DFT results

With DFT-r2SCAN, we obtain for Na5Li3Nb8O24 (Pm) a density of 4.55 g/cc, an energy above the lowest-energy combination of other phases of 30 meV per atom and an atomization energy per atom of 5.98 eV atom⁻¹.

Calculations on Si2O3F2 (Fdd2) with r2SCAN+rVV10 yield a density of 2.39 g/cc and an atomization energy per atom of 6.02 eV atom⁻¹.

With DFT-PBE, we obtain for YAlSi (Cmcm) a density of 4.05 g/cc, an energy above the lowest-energy combination of other phases of -4 meV per atom, an atomization energy per atom of 4.70 eV atom⁻¹ and a N(EF) of 0.31 per eV per atom.

With DFT-r2SCAN, we obtain for LiAuIn4 (P4/nbm) a density of 8.50 g/cc, an energy above the lowest-energy combination of other phases of 41 meV per atom, an atomization energy per atom of 2.68 eV atom⁻¹ and a N(EF) of 0.40 per eV per atom.

With DFT-r2SCAN, we obtain for Pa2Ru3Ga (P63/mmc) a density of 13.14 g/cc, an energy above the lowest-energy combination of other phases of 110 meV per atom, an atomization energy per atom of 6.27 eV atom⁻¹ and a N(EF) of 0.78 per eV per atom.

With DFT-r2SCAN, we obtain for LiY2Ga3 (P3m1) a density of 5.31 g/cc, an energy above the lowest-energy combination of other phases of 52 meV per atom, an atomization energy per atom of 3.66 eV atom⁻¹ and a N(EF) of 0.20 per eV per atom.

With r2SCAN+rVV10, we obtain for Ag2IrI6 (R-3) a density of 6.78 g/cc, an energy above the lowest-energy combination of other phases of 19 meV per atom, an atomization energy per atom of 2.71 eV atom⁻¹ and a N(EF) of 1.11 per eV per atom.

Calculations on SrBeGe (P63/mmc) with r2SCAN+rVV10 yield a density of 4.30 g/cc, an energy above the lowest-energy combination of other phases of 29 meV per atom, an atomization energy per atom of 3.76 eV atom⁻¹ and a N(EF) of 0.21 per eV per atom.

In experiments on SiC (phase not stated), the cohesive energy is 6.34 eV per atom. In experiments on SiC (α, P63mc), the density is 3220 kg/m³ (298 K). Calculations on silicon carbide (P-6m2) with r2SCAN+rVV10 yield a density of 3.18 g/cc and an atomization energy per atom of 6.48 eV atom⁻¹.

With r2SCAN+rVV10, we obtain for NaScI2Cl6 (C2/m) a density of 3.00 g/cc, an energy above the lowest-energy combination of other phases of 81 meV per atom and an atomization energy per atom of 3.07 eV atom⁻¹.

With DFT-r2SCAN, we obtain for Pd5InGe (I4mm) a density of 10.56 g/cc, an energy above the lowest-energy combination of other phases of 39 meV per atom, an atomization energy per atom of 4.31 eV atom⁻¹ and a N(EF) of 0.29 per eV per atom.

In experiments on LaSi2 (tetragonal, ThSi2 type, I41/amd), the density is 5 g/cm³. With DFT-r2SCAN, we obtain for LaSi2 (P6/mmm) a density of 4.97 g/cc and a N(EF) of 0.716 per eV per atom.

Calculations on KBa2NbS4F2 (P-1) with r2SCAN+rVV10 yield a density of 3.51 g/cc and an atomization energy per atom of 5.00 eV atom⁻¹.

Calculations on ScBr3Cl2 (C2/m) with r2SCAN+rVV10 yield a density of 3.53 g/cc, an energy above the lowest-energy combination of other phases of 37 meV per atom and an atomization energy per atom of 3.39 eV atom⁻¹.

With r2SCAN+rVV10, we obtain for RbAgBr2 (Cmcm) a density of 4.47 g/cc, an energy above the lowest-energy combination of other phases of 25 meV per atom and an atomization energy per atom of 2.93 eV atom⁻¹.

Calculations on cesium tetrafluoroarsenate(III) (P21) with DFT-r2SCAN yield a density of 3.76 g/cc, an energy above the lowest-energy combination of other phases of -17 meV per atom and an atomization energy per atom of 3.76 eV atom⁻¹.

Measurements on RbReO4 (I41/a) find a density of 4.99 g/cm³ (H0_4). Calculations on RbReO4 (I41/a) with DFT-r2SCAN yield a density of 4.95 g/cc, an energy above the lowest-energy combination of other phases of -184 meV per atom and an atomization energy per atom of 5.33 eV atom⁻¹.

Experimentally, LiBeP (anti-PbFCl type, P4/nmm) has a density of 1.98 g/cm³. Calculations on LiBeP (P63mc) with DFT-PBEsol yield a density of 2.21 g/cc.

Calculations on PbBeSiO4 (Cm) with DFT-r2SCAN yield a density of 5.75 g/cc and an energy above the lowest-energy combination of other phases of 15 meV per atom.

With DFT-r2SCAN, we obtain for Ba3PbS (Pm-3m) a density of 4.95 g/cc, an energy above the lowest-energy combination of other phases of 162 meV per atom, an atomization energy per atom of 3.63 eV atom⁻¹ and a N(EF) of 0.04 per eV per atom.

Calculations on Pt4Zn3Ge5 (P-4m2) with DFT-r2SCAN yield a density of 10.51 g/cc, an energy above the lowest-energy combination of other phases of 57 meV per atom, an atomization energy per atom of 4.23 eV atom⁻¹ and a N(EF) of 0.39 per eV per atom.

With DFT-r2SCAN, we obtain for Li6MgTiN4 (P-43m) a density of 2.51 g/cc, an energy above the lowest-energy combination of other phases of 60 meV per atom and an atomization energy per atom of 3.80 eV atom⁻¹.

Calculations on CaMgP2Se6 (R3) with r2SCAN+rVV10 yield a density of 3.92 g/cc, an energy above the lowest-energy combination of other phases of 28 meV per atom and an atomization energy per atom of 3.60 eV atom⁻¹.

Calculations on NaMgBO3 (C2/c) with r2SCAN+rVV10 yield a density of 3.00 g/cc, an energy above the lowest-energy combination of other phases of -6 meV per atom and an atomization energy per atom of 5.62 eV atom⁻¹.

Calculations on Li2InPb2 (I4/mmm) with DFT-r2SCAN yield a density of 7.81 g/cc, an energy above the lowest-energy combination of other phases of 62 meV per atom, an atomization energy per atom of 2.46 eV atom⁻¹ and a N(EF) of 0.34 per eV per atom.

Calculations on Mo5B4C (P-4m2) with DFT-r2SCAN yield a density of 8.56 g/cc, an energy above the lowest-energy combination of other phases of 40 meV per atom, an atomization energy per atom of 6.46 eV atom⁻¹ and a N(EF) of 0.39 per eV per atom.

Experimentally, SbTeI (orthorhombic) has a density of 5.96 g/cm³ (X-ray density). With r2SCAN+rVV10, we obtain for antimony telluroiodide (P3m1) a density of 5.72 g/cc, an energy above the lowest-energy combination of other phases of -28 meV per atom and an atomization energy per atom of 2.51 eV atom⁻¹.

Calculations on BaSrCu4 (P6/mmm) with DFT-r2SCAN yield a density of 5.72 g/cc, an energy above the lowest-energy combination of other phases of 46 meV per atom, an atomization energy per atom of 3.24 eV atom⁻¹ and a N(EF) of 0.45 per eV per atom.

Calculations on Li5BiSe4 (Immm) with r2SCAN+rVV10 yield a density of 4.33 g/cc, an energy above the lowest-energy combination of other phases of 58 meV per atom and an atomization energy per atom of 3.27 eV atom⁻¹.

With DFT-r2SCAN, we obtain for Li3Hg3Nb2O4 (P-3m1) a density of 9.24 g/cc, an energy above the lowest-energy combination of other phases of 82 meV per atom, an atomization energy per atom of 4.26 eV atom⁻¹ and a N(EF) of 0.10 per eV per atom.

Calculations on SiHBr (C2/m) with r2SCAN+D4 yield a density of 2.73 g/cc.

With DFT-r2SCAN, we obtain for Li2PtP (R3m) a density of 6.79 g/cc, an energy above the lowest-energy combination of other phases of -33 meV per atom, an atomization energy per atom of 3.87 eV atom⁻¹ and a N(EF) of 0.27 per eV per atom.